DFT results

EAM (force field) run on monoclinic PtPdNi2 (space group C2/m, no. 12), +1% uniaxial deformation along [100] finished: elastic strain energy = 0.823 meV per atom, uniaxial normal stress (compression negative) = 2.013 GPa
GW (G0W0 from LDA) run on lonsdaleite (C) (space group P63/mmc) finished: calculated bandgap = 4.7 eV; vs lab value: C (diamond, Fd-3m): band gap = 5.3 eV (298 K)